Calculated properties

DFT (r2SCAN) gives MnZn6Ga6 (C2/m) an electronic density of states near the Fermi level (within about 0.4 eV) of 0.350 states/eV per atom, a spin polarisation in the vicinity of the Fermi level of -19.25 % and a largest atomic spin magnetic moment of 3.369 μB. r2SCAN+rVV10 predicts that the point defect Al_Ge in La2GeMoO8 (I-4) (1 out of 5) has a cell spin magnetic moment of 1 μB and a largest atomic spin magnetic moment of 0.192 μB. DFT (r2SCAN) gives the point defect Nb_Hg in zincblende HgS (1 out of 16) a lattice parameter a of 5.937 angstrom, a mean dopant–neighbour distance over the 4 closest atoms of 2.402 angstrom and a relative change in volume per atom of 0.447 %. DFT (r2SCAN) gives the point defect Mo_Cr (9-fold site) in Cr5B2P (Fmmm) (1 out of 20) a substitution energy E_sub of 0.0 eV. HSE12s predicts that a (001) film of Sc3GeS2 (about 11 Å thick ({110} on the underlying cubic axes), with Y for the outermost Sc) has a calculated bandgap of 0.0 eV. PBEsol+DMFT gives a film, in (111) orientation, of K2VBr6 (approximately 12 Å thick, indexed in the ordered unit cell, with Ag on the outermost K sites) a largest screened d-shell local moment in the paramagnetic phase of 1.144 μB, a largest instantaneous d-shell moment m_inst of 1.813 μB and a quasiparticle mass enhancement of 2.559. HISS+SOC predicts that the (100) surface of ordered InAs0.8Sb0.2 (Imm2) (d_slab = 8.7 Å) has an electron affinity χ of 3.8 eV. hybrid DFT (HSE06) predicts that the (10-10) surface of Sc4Rh2CuZn (R-3m) (d_slab = 3.9 Å) has an electronic density of states near the Fermi level (within about 0.2 eV) of 0.543 states/eV per atom. DFT (PBEsol) gives the neutral point defect Si_i in NpSi2 (C2/c) (calculated in a cell of 24 atoms) a max. displacement of host atoms of 0.461 angstrom. hybrid DFT (HSE06) predicts that Tl3CO3F (P6_3/m) has a calculated largest gap near EF of 3.585 eV and a calculated HOMO-LUMO gap of 3.585 eV. hybrid DFT (HSE06) gives Si2C3 (Cm) a lattice parameter a of 10.09 angstrom, a cell parameter along the b axis of 2.977 angstrom and a lattice constant c of 7.317 angstrom. hybrid DFT (HSE06) predicts that the (010) surface of CdHg4ZnS6 (Cm) (d_slab = 6.1 Å) has a calculated lowest direct bandgap of 2.109 eV. DFT (PBEsol) gives the neutral point defect Nb_Ir in Ta2NbIr (P4_2/mmc) (vs. pure elements, 32 atoms/cell) a formation energy of 2.0 eV. DFT (PBEsol) gives the (110) surface of ordered InP0.5Sb0.5 (Amm2) (d_slab = 3.6 Å) an electronic density of states near the Fermi level (within about 0.2 eV) of 0.345 states/eV per atom. DFT (r2SCAN) gives a neutral Mg vacancy (site 2 of 3) in Mg5Au4Ge (P4/mmm) (40-atom cell) an electronic density of states near the Fermi level (within about 0.4 eV) of 0.265 states/eV per atom. evGW0@r2SCAN gives a 2D sheet of AlAsSiS (P3m1) (number of layers: 1) a calculated lowest direct bandgap of 4.114 eV.